Computed values

[r2SCAN+rVV10] MgGe3O4 (#107): atomic volume = 13.9 Å³/atom
[PBEsol] Au2In (#36): atomic volume = 19.5 Å³/atom
[N12] MgCdS2 (#166): atomic volume = 23.6 Å³/atom
[r2SCAN+SOC] Zr3Ti3Ge2P (#189): atomic volume = 17.5 Å³/atom
[r2SCAN+SOC] TiRh5 (#65): atomic volume = 13.9 Å³/atom
[TPSS] TaNbAu2 (P4/mmm): atomic volume = 17.3 Å³/atom
[r2SCAN+SOC] LaRu2SiAs (#107), at 2 GPa: atomic volume = 17.9 Å³/atom
[PET-OMat-S (machine-learned potential)] MgCdSSe (#156), at 2 GPa: atomic volume = 25.4 Å³/atom